1. β-Cr2N (space group P-31m), (10-10) surface, 4.1 Å film: HSE12s vacuum work function 4.2 eV [expt.: Cr2N (P-31m): work function = 3.45 eV (film, 298 K, ion-plasma coating on steel, glow-discharge cleaned, contact potential difference)]
2. NbGe, slab model of the (001) surface, ~10 Å thick: HSE06 vacuum work function 4.1 eV
3. Sc2ZrGa2, slab model of the (101) surface, film thickness ~12 Å, plane indexed on the ordered lattice, Sn replacing the outermost Ga atoms: HSE06 vacuum work function 3.5 eV
4. FrPbSb (space group C2/m), (010) surface, 9.2 Å film: r²SCAN vacuum work function 3.0 eV
5. Zr4CSb2As, (11-20) film, about 7 Å thick, with Bi for the outermost Sb: LDA vacuum work function 4.0 eV
6. ZrCu2Zn (1 1 0) (space group Fm-3m), 8.7 Å slab: HSE06 vacuum work function 3.9 eV
7. RhSn (10-10) (space group P63/mmc), 10.1 Å slab: LDA vacuum work function 4.5 eV
8. PdNi2Zn3 (1 1 0) (space group P4/mmm), 3.9 Å slab: HSE06 vacuum work function 4.3 eV
9. Ni2AuIn4 (10-11) (space group R-3m), 3.6 Å slab: LDA vacuum work function 4.2 eV
10. InSnSb (11-20) (space group P3m1), 4.3 Å slab: PBEsol vacuum work function 4.2 eV
11. L12 Fe3Ni (1 1 1) (space group Pm-3m), 4.0 Å slab: LDA vacuum work function 4.8 eV
12. V3C (0 1 0) (space group Cmcm), 12.6 Å slab: r²SCAN vacuum work function 4.3 eV